DFT results

ScGa7N8 (Cm) by r2SCAN meta-GGA -> E_form -0.8 eV/atom
MgTe1−xSex (x = 0.625) (P63mc, hexagonal), random solid solution by r2SCAN+rVV10 -> E_form -1.3 eV/atom